{"compound": "gas-phase protonolysis TS for SiF₄ + CH₃C(O)OH → SiF₃OC(CH₃)(O) + HF", "system": "on the singlet potential energy surface", "method": "ωB97X-D3(BJ)", "imaginary frequency magnitude [cm-1]": 108, "sum of Hirshfeld charges on the atoms of the first reactant [e]": -0.16}
{"compound": "transition state of the gas-phase protolysis Ni(Me-amd)2 + HCOOH → Ni(Me-amd)(HCOO) + HMe-amd", "system": "singlet path; HMe-amd: N,N'-dimethylacetamidine, Me-amd: N,N'-dimethylacetamidinate", "method": "ωB97X-D3(BJ)", "remark": "spin-contaminated", "imaginary frequency magnitude [cm-1]": 67, "sum of Hirshfeld charges on the atoms of the first reactant [e]": 0.33, "first-reactant net spin population, absolute value": 0.04}
{"compound": "transition state for gas-phase oxidative addition of N₂H₄ to IrCl₃ to give Ir(NH₂)₂Cl₃", "system": "reaction path with spin multiplicity 3", "method": "ωB97X-D3(BJ)", "imaginary frequency magnitude [cm-1]": 768, "sum of Hirshfeld charges on the atoms of the first reactant [e]": -0.31, "sum of atomic spin populations over the first reactant": 1.35}
{"compound": "gas-phase protonolysis TS for NbCl₅ + HBr → NbBrCl₄ + HCl", "system": "on the singlet potential energy surface", "method": "ωB97X-D3(BJ)", "imaginary frequency magnitude [cm-1]": 579, "sum of Hirshfeld charges on the atoms of the first reactant [e]": 0.01}
{"compound": "the transition state of the gas-phase silylation Ru(CH2CHCH2)2(cod) + SiH4 → Ru(CH2CHCH2)(SiH3)(cod) + CH3CHCH2", "system": "singlet path; cod: 1,5-cyclooctadiene", "method": "ωB97X-D3(BJ)", "imaginary frequency magnitude [cm-1]": 547, "length of the extra ruthenium-hydrogen bond connecting the two reaction partners [Å]": 1.60, "Mayer bond index of the additional Ru–H bond joining the two reactants": 0.41, "length of the extra carbon-silicon bond connecting the two reaction partners [Å]": 2.80, "Mayer bond index of the additional C–Si bond joining the two reactants": 0.12, "sum of Hirshfeld charges on the atoms of the first reactant [e]": 0.12}
{"compound": "gas-phase protonolysis TS for Al(C₂H₅)₃ + CH₃C(O)OH → Al(CH₃C(O)O)(C₂H₅)₂ + C₂H₆", "system": "on the singlet potential energy surface", "method": "ωB97X-D3(BJ)", "imaginary frequency magnitude [cm-1]": 852, "sum of Hirshfeld charges on the atoms of the first reactant [e]": -0.08}
{"compound": "second saddle point along the reaction path for Al–N bond rupture by NH₃ in water-solvated Al(OH)₂(H₂O)-NHAl(OH)₂(H₂O) (cluster model for AlN)", "system": "3 further explicit waters, etchant at 1 mol/L, a path on which the metal first binds the new group; at this point: Al-N breaks", "method": "B3LYP-D4/C-PCM", "imaginary frequency magnitude [cm-1]": 92}
{"compound": "gas-phase protonolysis TS for WCl₅ + CH₃C(O)OH → W(CH₃C(O)O)Cl₄ + HCl", "system": "on the S = 1/2 spin surface", "method": "ωB97X-D3(BJ)", "imaginary frequency magnitude [cm-1]": 143, "sum of Hirshfeld charges on the atoms of the first reactant [e]": -0.07, "sum of atomic spin populations over the first reactant": 1.01}